1. Au₃GaBi₂ [#139], at the lattice parameters of Au₃SnBi₂: DFT-HSE06 lowest ω_opt(Γ) (< 0 if imaginary) -35.75 cm⁻¹
2. Ta₂PtCu₃ [#166]: DFT-HSE06 V/N 14.3 Å^3/atom
3. CsAgPbF₆ [#149], at the lattice parameters of CsNaPbF₆: SCAN+rVV10 theoretical minimum direct energy gap 1.329 eV
4. half-Heusler HfPdSn, (111) plane strained biaxially by +2.4%, remaining dimensions unchanged: DFT-r2SCAN theoretical Eg 0.33 eV